[HISS] MoZn3 (space group Pmm2, #25): electronic density of states near the Fermi level (within about 0.2 eV) = 0.234 states/eV per atom, average band velocity magnitude at EF = 4.762 10⁵ m/s
[GGA-PBEsol] HfGaZn (space group Imma, #74), in the HfGaAl lattice: electronic density of states near the Fermi level (within about 0.2 eV) = 0.564 states/eV per atom, direction-averaged Drude plasma frequency = 3.746 eV, direction-averaged ρλ = 14.81 10⁻¹⁶ Ω m²
[vdW-DF3-opt2] TiRu5Al4 (space group P4/mmm, #123): electronic density of states near the Fermi level (within about 0.2 eV) = 0.763 states/eV per atom
[HISS] SrAg2Al3 (space group P6/mmm, #191), in the SrPd2Al3 lattice: electronic density of states near the Fermi level (within about 0.2 eV) = 0.242 states/eV per atom
[r2SCAN-L] V2Sn (space group I4/mmm, #139): electronic density of states near the Fermi level (within about 0.2 eV) = 0.682 states/eV per atom, average band velocity magnitude at EF = 3.151 10⁵ m/s
[MS-B86bl] MgZrSb (space group P4/nmm): electronic density of states near the Fermi level (within about 0.2 eV) = 0.311 states/eV per atom
[HSE] Zr3Te4 (space group R-3m): electronic density of states near the Fermi level (within about 0.2 eV) = 0.601 states/eV per atom
[r2SCAN+rVV10] Sc2PdCu (space group P4/mmm), on the lattice of Sc2PdAg: electronic density of states near the Fermi level (within about 0.2 eV) = 0.748 states/eV per atom, average band velocity magnitude at EF = 4.976 10⁵ m/s